Calculated properties

Ti3InN2 (P63/mmc, No. 194), at 16 GPa
functional: r2SCAN
mean atomic volume: 11.8 Å^3/atom

Cs2PbSi (Cmcm, No. 63)
functional: PBEsol
remark: without LO-TO splitting
highest Γ-point phonon frequency: 238 cm⁻¹